Simulation summary

Formula & Space group & System & Method & Result \\
\hline
orthorhombic CuHgSI(100) & Pna2$_1$ & film 10.6 angstroms in thickness & HSE06 & theoretical E$_{gap}$ 2.2 eV \\
orthorhombic CaMg$_2$Ti$_2$O$_7$ & Imm2 & neutral O vacancy (V$_{\mathrm{O}}$) (site 4 of 4), 24-site supercell, all Δμ = 0 relative to the elemental phases & r2SCAN & energy of formation 5.9 eV \\